With r2SCAN+rVV10, we obtain for the band of the antisymmetric Si-O stretch of OH bonded to Si (mixed with the bend of OH bonded to Si; 2 modes per cell) at the reacting site before the step O-H* + HfCl4 → O-HfCl3* + HCl on α-quartz SiO2(0001) with 9.7 geminal silanols per nm² (computational cell 1.4 nm² in area) (remark: such values missed their lab check in r2SCAN+rVV10) a harmonic vibrational frequency (intensity-weighted average) of 960 1/cm and a harmonic frequency of the deuterated isotopologue (D replacing H) of 967 1/cm.